Simulation summary

Fr3Ru2O8 (R-3m); r²SCAN; density of states at the Fermi level with spin-orbit coupling: 0.74 per eV per atom
AcCu2Al (R-3m); r²SCAN; density of states at the Fermi level with spin-orbit coupling: 0.59 per eV per atom
Li2IrGa (F-43m); r²SCAN; density of states at the Fermi level with spin-orbit coupling: 0.29 per eV per atom
Sr2SnGe2 (P4/mbm); r²SCAN; density of states at the Fermi level with spin-orbit coupling: 0.43 per eV per atom
YAg2SnS4 (I-4m2); r²SCAN; density of states at the Fermi level with spin-orbit coupling: 0.24 per eV per atom
BaAu6Sn2 (P4/mmm); r²SCAN; density of states at the Fermi level with spin-orbit coupling: 0.27 per eV per atom
La2Pt3SnSi4 (P-4m2); r²SCAN; density of states at the Fermi level with spin-orbit coupling: 0.27 per eV per atom
La6AuIn2 (P-62m); r²SCAN; density of states at the Fermi level with spin-orbit coupling: 1.03 per eV per atom